the gas-phase protolysis SiHCl2F + HF → SiCl2F2 + H2 / ωB97M-V//ωB97X-D3(BJ) / enthalpy change from reactants to products at 298 K: -132.4 kJ/mol / ΔG_rxn (100 °C, 1 bar): -120.7 kJ/mol / ΔG_rxn (200 °C, 1 bar): -117.9 kJ/mol / ΔG_rxn (300 °C, 1 bar): -115.2 kJ/mol / ΔG_rxn (400 °C, 1 bar): -112.7 kJ/mol
the gas-phase oxidative addition Mo(EtCp)2 + CH4 → MoH(EtCp)2(CH3) / ωB97M-V//ωB97X-D3(BJ) (remark: this method missed its lab check on transition metals' reaction enthalpies) / enthalpy change from reactants to products at 298 K: -10.7 kJ/mol / ΔG_rxn (100 °C, 1 bar): 52.8 kJ/mol / ΔG_rxn (200 °C, 1 bar): 69.5 kJ/mol / ΔG_rxn (300 °C, 1 bar): 86.0 kJ/mol / ΔG_rxn (400 °C, 1 bar): 102.2 kJ/mol
the gas-phase silylation Sc(N(CH3)2)3 + SiH4 → Sc(N(CH3)2)2(SiH3) + HN(CH3)2 / PW6B95-D3(BJ)//ωB97X-D3(BJ) (remark: not checked against measurements) / enthalpy change from reactants to products at 298 K: 87.3 kJ/mol
the gas-phase insertion MoBr4 + SiH2 → Mo(SiH2Br)Br3 / PBE0-D3(BJ)//ωB97X-D3(BJ) (remark: the same calculation in ωB97M-V missed its lab check on transition metals' reaction enthalpies) / enthalpy change from reactants to products at 298 K: -244.5 kJ/mol
the gas-phase insertion WOF4 + SiHCl → WO(SiHClF)F3 / CCSD(T)//ωB97X-D3(BJ) (remark: the same calculation in ωB97M-V missed its lab check on transition metals' reaction enthalpies) / enthalpy change from reactants to products at 298 K: -192.3 kJ/mol
oxidative addition Pt(CH2CHCH2)2(g) + CH3OH(g) → PtH(CH2CHCH2)2(CH3O)(g) / r2SCAN-D4//ωB97X-D3(BJ) (remark: the same calculation in ωB97M-V missed its lab check on transition metals' reaction enthalpies; a species has a lower, rearranged form) / enthalpy change from reactants to products at 298 K: 87.9 kJ/mol
gas-phase ligand exchange between ZrF4 and Al(N(CH3)2)3 to form Zr(N(CH3)2)F3 and Al(N(CH3)2)2F / PBE0-D3(BJ)//ωB97X-D3(BJ) (remark: not checked against measurements) / enthalpy change from reactants to products at 298 K: -4.7 kJ/mol
gas-phase reaction of RhCl(PF3)2 with HN(CH3)2 to form Rh(N(CH3)2)(PF3)2 by proton transfer and HCl elimination / PBE0-D3(BJ)//ωB97X-D3(BJ) (remark: the same calculation in ωB97M-V missed its lab check on transition metals' reaction enthalpies) / enthalpy change from reactants to products at 298 K: 62.9 kJ/mol
gas-phase reaction of ReF6 with (CH3)3CNH2 to form Re((CH3)3CNH)F5 by proton transfer and HF elimination / ωB97M-V//ωB97X-D3(BJ) (remark: this method missed its lab check on transition metals' reaction enthalpies; strong spin-orbit coupling is left out) / enthalpy change from reactants to products at 298 K: -54.2 kJ/mol / ΔG_rxn (100 °C, 1 bar): -43.8 kJ/mol / ΔG_rxn (200 °C, 1 bar): -40.7 kJ/mol / ΔG_rxn (300 °C, 1 bar): -37.7 kJ/mol / ΔG_rxn (400 °C, 1 bar): -34.7 kJ/mol
gas-phase protolysis Ni(Me-amd)2 + N2H4 → Ni(Me-amd)(NH2NH) + HMe-amd, HMe-amd: N,N'-dimethylacetamidine, Me-amd: N,N'-dimethylacetamidinate / r2SCAN-D4//ωB97X-D3(BJ) (remark: the same calculation in ωB97M-V missed its lab check on transition metals' reaction enthalpies) / enthalpy change from reactants to products at 298 K: 26.9 kJ/mol
bimolecular gas-phase addition step BCl3 + WOF4 → W(BCl2O)ClF4 / PW6B95-D3(BJ)//ωB97X-D3(BJ) (remark: not checked against measurements) / enthalpy change from reactants to products at 298 K: -58.2 kJ/mol
gas-phase ligand-exchange reaction CuI + SiH2Cl2 → CuH + SiHCl2I / PW6B95-D3(BJ)//ωB97X-D3(BJ) (remark: not checked against measurements) / enthalpy change from reactants to products at 298 K: 88.8 kJ/mol
gas-phase ligand-exchange reaction IrCl3 + SiH2Cl2 → IrHCl2 + SiHCl3 / ωB97M-V//ωB97X-D3(BJ) (remark: not checked against measurements; strong spin-orbit coupling is left out) / enthalpy change from reactants to products at 298 K: -124.5 kJ/mol / ΔG_rxn (100 °C, 1 bar): -122.5 kJ/mol / ΔG_rxn (200 °C, 1 bar): -122.3 kJ/mol / ΔG_rxn (300 °C, 1 bar): -122.1 kJ/mol / ΔG_rxn (400 °C, 1 bar): -122.0 kJ/mol
gas-phase oxidative insertion of Ru(tmm)(CO)2 into PH3 to form RuH(PH2)(tmm)(CO)2, tmm: trimethylenemethane / r2SCAN-D4//ωB97X-D3(BJ) (remark: the same calculation in ωB97M-V missed its lab check on transition metals' reaction enthalpies; a species has a lower, rearranged form; a species is a high-lying triplet, not what would really form) / enthalpy change from reactants to products at 298 K: 55.6 kJ/mol
protonolysis reaction WOCl4(g) + HBr(g) → WOBrCl3(g) + HCl(g) / PBE0-D3(BJ)//ωB97X-D3(BJ) (remark: the same calculation in ωB97M-V missed its lab check on transition metals' reaction enthalpies) / enthalpy change from reactants to products at 298 K: -1.1 kJ/mol
the gas-phase ligand exchange Rh(acac)(cod) + SiCl4 → Rh(cod)Cl + SiCl3OC(CH3)(CHC(CH3)(O)), acac: acetylacetonate, cod: 1,5-cyclooctadiene / r2SCAN-D4//ωB97X-D3(BJ) (remark: not checked against measurements) / enthalpy change from reactants to products at 298 K: 75.6 kJ/mol
oxidative addition Ru(PF3)4(g) + H2(g) → RuH2(PF3)4(g) / ωB97M-V//ωB97X-D3(BJ) (remark: this method missed its lab check on transition metals' reaction enthalpies) / enthalpy change from reactants to products at 298 K: -175.8 kJ/mol / ΔG_rxn (100 °C, 1 bar): -128.3 kJ/mol / ΔG_rxn (200 °C, 1 bar): -115.1 kJ/mol / ΔG_rxn (300 °C, 1 bar): -101.8 kJ/mol / ΔG_rxn (400 °C, 1 bar): -88.4 kJ/mol
gas-phase ligand-exchange reaction SiHCl3 + SiF4 → SiHCl2F + SiClF3 / ωB97M-V//ωB97X-D3(BJ) (remark: not checked against measurements) / enthalpy change from reactants to products at 298 K: 3.6 kJ/mol / ΔG_rxn (100 °C, 1 bar): -4.2 kJ/mol / ΔG_rxn (200 °C, 1 bar): -6.4 kJ/mol / ΔG_rxn (300 °C, 1 bar): -8.5 kJ/mol / ΔG_rxn (400 °C, 1 bar): -10.7 kJ/mol
gas-phase ligand exchange Ru(acac)3 + BH3 → RuH(acac)2 + BH2OC(CH3)(CHC(CH3)(O)), acac: acetylacetonate / r2SCAN-D4//ωB97X-D3(BJ) (remark: not checked against measurements) / enthalpy change from reactants to products at 298 K: -66.7 kJ/mol
gas-phase ligand exchange Rh(EtCp)(cod) + AlCl3 → Rh(cod)Cl + Al(EtCp)Cl2, cod: 1,5-cyclooctadiene / PBE0-D3(BJ)//ωB97X-D3(BJ) (remark: not checked against measurements) / enthalpy change from reactants to products at 298 K: 117.7 kJ/mol
gas-phase reaction of InF3 with CH3CH(CH3)OH to form In(CH3CH(CH3)O)F2 by proton transfer and HF elimination / PW6B95-D3(BJ)//ωB97X-D3(BJ) / enthalpy change from reactants to products at 298 K: 9.3 kJ/mol
protonolysis reaction Rh(CH2CHCH2)3(g) + CH3SH(g) → Rh(CH2CHCH2)2(CH3S)(g) + CH3CHCH2(g) / ωB97M-V//ωB97X-D3(BJ) (remark: this method missed its lab check on transition metals' reaction enthalpies) / enthalpy change from reactants to products at 298 K: -13.4 kJ/mol / ΔG_rxn (100 °C, 1 bar): -22.5 kJ/mol / ΔG_rxn (200 °C, 1 bar): -24.3 kJ/mol / ΔG_rxn (300 °C, 1 bar): -26.0 kJ/mol / ΔG_rxn (400 °C, 1 bar): -27.5 kJ/mol
formation of RhH(Me-amd)Br(CO) from Rh(Me-amd)(CO) and HBr by gas-phase oxidative addition, Me-amd: N,N'-dimethylacetamidinate / PBE0-D3(BJ)//ωB97X-D3(BJ) (remark: the same calculation in ωB97M-V missed its lab check on transition metals' reaction enthalpies) / enthalpy change from reactants to products at 298 K: -163.1 kJ/mol
protonolysis reaction AlH(CH3)2(g) + H2O2(g) → AlH(CH3)(OOH)(g) + CH4(g) / ωB97M-V//ωB97X-D3(BJ) / enthalpy change from reactants to products at 298 K: -155.8 kJ/mol / ΔG_rxn (100 °C, 1 bar): -142.0 kJ/mol / ΔG_rxn (200 °C, 1 bar): -138.6 kJ/mol / ΔG_rxn (300 °C, 1 bar): -135.2 kJ/mol / ΔG_rxn (400 °C, 1 bar): -131.8 kJ/mol
protonolysis reaction PtF6(g) + HCOOH(g) → Pt(HCOO)F5(g) + HF(g) / r2SCAN-D4//ωB97X-D3(BJ) (remark: the same calculation in ωB97M-V missed its lab check on transition metals' reaction enthalpies; strong spin-orbit coupling is left out) / enthalpy change from reactants to products at 298 K: -51.6 kJ/mol
protonolysis reaction MoO(CH3O)Cl3(g) + CH3OH(g) → MoO(CH3O)2Cl2(g) + HCl(g) / PBE0-D3(BJ)//ωB97X-D3(BJ) (remark: the same calculation in ωB97M-V missed its lab check on transition metals' reaction enthalpies) / enthalpy change from reactants to products at 298 K: -24.9 kJ/mol
gas-phase protolysis Hf(N(CH3)2)3Cp + HCl → Hf(N(CH3)2)2CpCl + HN(CH3)2 / ωB97M-V//ωB97X-D3(BJ) (remark: this method missed its lab check on transition metals' reaction enthalpies) / enthalpy change from reactants to products at 298 K: -114.1 kJ/mol / ΔG_rxn (100 °C, 1 bar): -123.0 kJ/mol / ΔG_rxn (200 °C, 1 bar): -125.7 kJ/mol / ΔG_rxn (300 °C, 1 bar): -128.2 kJ/mol / ΔG_rxn (400 °C, 1 bar): -130.7 kJ/mol
gas-phase protolysis Pt(CH3O)(CH3)(cod) + CH3OH → Pt(CH3O)2(cod) + CH4, cod: 1,5-cyclooctadiene / PBE0-D3(BJ)//ωB97X-D3(BJ) (remark: the same calculation in ωB97M-V missed its lab check on transition metals' reaction enthalpies) / enthalpy change from reactants to products at 298 K: -8.9 kJ/mol
oxidative addition MoBr4(g) + HI(g) → MoHBr4I(g) / r2SCAN-D4//ωB97X-D3(BJ) (remark: the same calculation in ωB97M-V missed its lab check on transition metals' reaction enthalpies; a species has a lower, rearranged form) / enthalpy change from reactants to products at 298 K: 86.0 kJ/mol
gas-phase protolysis TaHCp2Cl2 + HCl → TaCp2Cl3 + H2 / ωB97M-V//ωB97X-D3(BJ) (remark: this method missed its lab check on transition metals' reaction enthalpies) / enthalpy change from reactants to products at 298 K: -36.4 kJ/mol / ΔG_rxn (100 °C, 1 bar): -23.2 kJ/mol / ΔG_rxn (200 °C, 1 bar): -20.1 kJ/mol / ΔG_rxn (300 °C, 1 bar): -17.3 kJ/mol / ΔG_rxn (400 °C, 1 bar): -14.7 kJ/mol
protonolysis reaction WO(NH2)3F(g) + NH3(g) → WO(NH2)4(g) + HF(g) / PBE0-D3(BJ)//ωB97X-D3(BJ) (remark: the same calculation in ωB97M-V missed its lab check on transition metals' reaction enthalpies) / enthalpy change from reactants to products at 298 K: 109.5 kJ/mol
gas-phase silylation Cu(iPr-amd) + SiHCl3 → Cu(SiCl3) + HiPr-amd, HiPr-amd: N,N'-diisopropylacetamidine, iPr-amd: N,N'-diisopropylacetamidinate / PW6B95-D3(BJ)//ωB97X-D3(BJ) (remark: not checked against measurements) / enthalpy change from reactants to products at 298 K: -23.8 kJ/mol